DFT results

Formula & Functional & Remark & Solute segregation energy from the preferred site in bulk iridium (negative for binding) [eV] \\
\hline
Ta diffusion within the Σ5 symmetric tilt grain boundary with (210) boundary plane and [001] tilt axis in fcc Ir & DFT (PBEsol) & the same calculation in r2SCAN missed its lab check & -0.18 \\